Crystal & Symmetry & System & Method & Result \\
\hline
Al$_{2}$O$_{3}$ & - & (0001) film, about 11 Å thick, with In for the outermost Al & DFT (PBE) & electron affinity χ 2.4 eV \\
(11-20)-oriented trigonal MgZnSSe surface & P3m1 & 4.0 Å film & DFT (r2SCAN) & electron affinity χ 3.0 eV \\
ZrNbN2 & P-6m2 & neutral Nb vacancy, 36-atom cell, from the pure elements & DFT (PBEsol) & energy of formation 3.7 eV \\
NbMo2CN2 & P-6m2 & P substituting for C, 1 in 4 & DFT (PBEsol) & lattice parameter a 2.927 angstrom; cell length c 8.550 angstrom; ⟨d⟩ from the doped site to its 6 NNs 2.297 angstrom; atomic volume change ΔΩ/Ω$_{0}$ 3.477 % \\
(100)-oriented orthorhombic Ga$_{2}$AsCl surface & Pmn2$_{1}$ & 6.0 Å film & DFT (PBEsol) & mean nearest-neighbor separation 2.342 angstrom; film thickness t from the outermost nuclear positions 5.923 angstrom; minimum interatomic distance 2.189 angstrom \\
(110)-oriented tetragonal HfZrC$_{2}$ surface & P4/mmm & 4.6 Å film & DFT (PBEsol) & mean nearest-neighbor separation 2.199 angstrom; film thickness t from the outermost nuclear positions 2.232 angstrom; minimum interatomic distance 2.173 angstrom \\
orthorhombic CaZn$_{3}$O$_{4}$ & Amm2 & - & DFT (r2SCAN) & lattice parameter a 3.382 angstrom; length of lattice vector b 7.854 angstrom; cell length c 8.256 angstrom \\
(001)-oriented orthorhombic BaAg$_{2}$SnSe$_{4}$ surface & I222 & 8.6 Å film & HSE06@PBE & calculated minimum direct band gap 1.834 eV \\